ωB97X-D3(BJ) predicts that gaseous In(SiMe3)Cl2 (name: dichloro(trimethylsilyl)indium) has an In Hirshfeld charge of 0.47 e, a Hirshfeld charge on the trimethylsilyl ligand of 0.13 e and a per-atom Cl Hirshfeld charge of -0.30 e.
ωB97X-D3(BJ) gives gaseous InF(OH)⁺ (singlet, cation of: fluoro(hydroxo)indium) an In Hirshfeld charge of 1.29 e, a F Hirshfeld charge of -0.22 e and a charge on the hydroxy group from Hirshfeld population analysis of -0.07 e.
ωB97X-D3(BJ) predicts that gaseous InCl2(OH2)⁻ (singlet, anion of: aquadichloroindium) has an In Hirshfeld charge of 0.05 e, a per-atom Cl Hirshfeld charge of -0.49 e and a Hirshfeld charge on the aqua ligand of -0.08 e.
ωB97X-D3(BJ) predicts that gaseous InH2(NiPr2)⁺ (doublet, cation of: (diisopropylamido)dihydridoindium) has an In Hirshfeld charge of 0.61 e, a Hirshfeld charge per terminal H on the central In atom of -0.08 e, a Hirshfeld charge on the diisopropylamido ligand of 0.56 e, a Hirshfeld spin on In of 0.01, a Hirshfeld ρ<sub>s</sub> per terminal H at the central In of 0.01 and a Hirshfeld spin population on the diisopropylamido ligand of 0.97.
ωB97X-D3(BJ) predicts that gaseous InH3(NHMe2) (name: (dimethylamine)trihydridoindium) has an In Hirshfeld charge of 0.27 e, a Hirshfeld charge per terminal H on the central In atom of -0.18 e and a Hirshfeld charge on the dimethylamine ligand of 0.26 e.
ωB97X-D3(BJ) predicts that gaseous InMe(iPr)⁻ (singlet, anion of: isopropyl(methyl)indium) has an In Hirshfeld charge of -0.14 e, a methyl ligand charge (Hirshfeld) of -0.41 e and an isopropyl Hirshfeld charge of -0.45 e.
ωB97X-D3(BJ) gives gaseous InMe2(OMe)⁺ (doublet, cation of: methoxodimethylindium) an In Hirshfeld charge of 0.80 e, a sum of Hirshfeld atomic charges within each CH3 ligand of -0.02 e, a methoxy group Hirshfeld charge q(OMe) of 0.25 e, a Hirshfeld spin on In of 0.01, a Hirshfeld spin population on each methyl ligand of 0.01 and a sum of Hirshfeld atomic spin populations over the methoxo ligand of 0.98.
ωB97X-D3(BJ) gives gaseous InEtCl2⁺ (doublet, cation of: dichloro(ethyl)indium) an In Hirshfeld charge of 0.82 e, a Hirshfeld fragment charge of C2H5 of 0.36 e, a per-atom Cl Hirshfeld charge of -0.09 e, a Hirshfeld spin on In of 0.14, a Hirshfeld spin population of the C2H5 ligand of 0.71 and a Hirshfeld spin population on each Cl atom of 0.07.
ωB97X-D3(BJ) gives gaseous InFBr2⁺ (doublet, cation of: dibromofluoroindium) an In Hirshfeld charge of 0.93 e, a F Hirshfeld charge of -0.25 e, a per-atom Br Hirshfeld charge of 0.16 e, a Hirshfeld spin on In of 0.01, a Hirshfeld spin on F of 0.00 and a Hirshfeld spin population on each Br atom of 0.50.
ωB97X-D3(BJ) gives gaseous InCl2(NSi2H6)⁻ (doublet, anion of: dichloro(disilylamido)indium) an In Hirshfeld charge of 0.33 e, a per-atom Cl Hirshfeld charge of -0.38 e, a Hirshfeld charge on the disilylamido ligand of -0.56 e, a Hirshfeld spin on In of 0.69, a Hirshfeld spin population on each Cl atom of 0.10 and a Hirshfeld spin population on the disilylamido ligand of 0.11.
ωB97X-D3(BJ) gives gaseous InH(OH)⁻ (singlet, anion of: hydrido(hydroxo)indium) an In Hirshfeld charge of -0.22 e, a Hirshfeld charge on the terminal H atom bonded to the central In of -0.31 e and a charge on the hydroxy group from Hirshfeld population analysis of -0.47 e.
ωB97X-D3(BJ) predicts that gaseous InCl(OH) (name: chloro(hydroxo)indium) has an In Hirshfeld charge of 0.54 e, a Cl Hirshfeld charge of -0.28 e, a charge on the hydroxy group from Hirshfeld population analysis of -0.27 e, a Hirshfeld spin on In of 0.67, a Hirshfeld spin on Cl of 0.15 and an unpaired spin population on the hydroxyl ligand from Hirshfeld analysis of 0.18.